DFT results

rev-vdW-DF2 gives SiF2CH3* on Si-terminated ZrSi2(021) (c < a < b) a shortest Si_ads–Si_surf distance of 2.33 Å, a minimum adsorbate–surface Si–Zr distance of 3.37 Å, a minimum adsorbate–surface F–Zr distance of 2.50 Å, an internal C-H bond length of the adsorbate of 1.10 Å, an internal C-Si bond length of the adsorbate of 1.85 Å and a largest Si-F bond length inside the adsorbate of 1.66 Å.

rev-vdW-DF2 predicts that SiHCl2 on tetragonal WSi2(112), Si-terminated, precovered with N(CH3)2 (4.0 nm⁻²) (periodic surface cell of 1.24 square nanometres) has a shortest Si_ads–Si_surf distance of 2.37 Å, a largest Cl-Si bond length inside the adsorbate of 2.10 Å and an internal Si-H bond length of the adsorbate of 1.49 Å.

rev-vdW-DF2 predicts that the SiF2I2 adsorbate on a Mo/Si-terminated (110) slab of tetragonal MoSi2 has a shortest Si_ads–Si_surf distance of 2.48 Å, a minimum adsorbate–surface F–Mo distance of 2.38 Å, a minimum adsorbate–surface I–Mo distance of 2.84 Å, a largest F-Si bond length inside the adsorbate of 1.71 Å and an internal Si-I bond length of the adsorbate of 2.77 Å.

rev-vdW-DF2 predicts that SiF3* on CsCl-structured RuSi(110), Ru/Si-terminated, precovered with 14.4 Si nm⁻² (periodic surface cell of 0.97 square nanometres) has a shortest Si_ads–Si_surf distance of 2.34 Å and an internal F-Si bond length of the adsorbate of 1.60 Å.

rev-vdW-DF2 gives SiI adsorbed on Si-terminated TaSi2(10-12) with 15.7 × 10¹⁴ atoms/cm² of predeposited Si (periodic surface cell of 1.53 square nanometres) (remark: the surface itself rearranges; the layer rearranges into a lower form than its reference; the layer is metastable) a shortest Si_ads–Si_surf distance of 2.35 Å and an internal Si-I bond length of the adsorbate of 2.48 Å.

rev-vdW-DF2 gives SiH2I on Si-terminated C54 TiSi2(111) with 8.8 preadsorbed Br atoms per nm² (periodic surface cell of 1.36 square nanometres) (remark: the surface itself rearranges; an adsorbed state may be short-lived; the layer has a lower arrangement that the search missed; the search may have missed a lower arrangement of the layer; may include a further rebuilding of the surface; the layer is metastable) a shortest Si_ads–Si_surf distance of 2.40 Å, an internal Si-H bond length of the adsorbate of 1.49 Å and an internal Si-I bond length of the adsorbate of 2.47 Å.

rev-vdW-DF2 gives SiHI2 on the Si-terminated RhSi(011) surface (MnP type, axes b < a < c) with a precoverage of 12.6 Si per nm² (periodic surface cell of 1.58 square nanometres) (remark: the search may have missed a lower arrangement of the layer) a shortest Si_ads–Si_surf distance of 2.35 Å, an internal I-Si bond length of the adsorbate of 2.48 Å and an internal Si-H bond length of the adsorbate of 1.49 Å.